Calculated properties

[the study of adsorption in HSE06+D4 (starting from r2SCAN's structures)] ZrNb2C2 (space group R-3m), (01-15) facet: HSE06+D4 adsorption energy of oxygen = -2.928 eV
[the study of adsorption in HSE06+D4 (starting from r2SCAN+rVV10's structures)] scandium(III) selenide (space group Fddd), (100) facet: HSE06+D4 adsorption energy of oxygen = 1.20 eV, HSE06+D4 adsorption energy of sulfur = -0.23 eV, HSE06-D4 adsorption energy of O relative to that of S = 1.435 eV
[the study of adsorption in HSE06+D4 (starting from r2SCAN+rVV10's structures)] CdAlSbSe (space group R3m), (11-20) facet: HSE06+D4 adsorption energy of oxygen = -0.15 eV, HSE06+D4 adsorption energy of sulfur = -0.48 eV, HSE06-D4 adsorption energy of O relative to that of S = 0.329 eV
[the study of adsorption in HSE06+D4 (starting from r2SCAN+rVV10's structures)] Y2SiTe (space group R-3m), (10-14) facet (remark: at this coverage): HSE06+D4 adsorption energy of oxygen = -1.33 eV, HSE06-D4 adsorption energy of O relative to that of S = 0.782 eV
[the study of adsorption in HSE06+D4 (starting from r2SCAN's structures)] Sc5Zr3N8 (space group R-3m), (01-12) surface: HSE06+D4 adsorption energy of oxygen = -0.15 eV
[the study of adsorption in HSE06+D4 (starting from r2SCAN's structures)] Cr3B4 (space group Immm), (112) facet: HSE06+D4 adsorption energy of oxygen = -1.76 eV, HSE06+D4 adsorption energy of nitrogen = -1.77 eV, HSE06-D4 adsorption energy of N relative to that of O = -0.01 eV